First-principles data

We ran HSE06 on MoSeTe in #187 and found that its calculated widest gap near the Fermi level is 0.764 eV and its calculated gap between filled and empty levels is 0.764 eV. When a free-standing 2D crystal of InAlSeTe in #156 (number of layers: 1) is calculated with rev-vdW-DF2, the mean distance to the nearest neighbour is 2.678 Å, the height between the outermost atoms is 5.266 Å and the lattice constant a is 4.063 Å. When GaAlAsSb in R3m is calculated with PBE0@PBE, the calculated band gap is 1.78 eV. We ran PBEsol on Y3SiF5 in #189 and found that its calculated gap between filled and empty levels is 0.090 eV.